First-principles data

| formula | symmetry | system | theory | result |
|---|---|---|---|---|
| Li1 Nd1 Se2 | R-3m | - | DFT (PBEsol) | max. atomic spin moment ms 3.096 μ_B |
| C2 N4 Si1 | Pn-3m | (001) biaxial strain, ε = +1% | CHGNet 0.3.0 (machine-learned potential) | strain energy Es -0.145 meV/atom; half-trace of the in-plane stress tensor (compression negative) -0.148 GPa |
| La1 Pd4 Zn1 | Cmmm | - | HSE06 hybrid DFT | calculated VBM–CBM gap 0.00 eV |
| Ge1 Pt1 Sr1 | P213 | - | rMGGAC | average DOS within approximately ±0.4 eV of the Fermi level 0.245 states/eV per atom |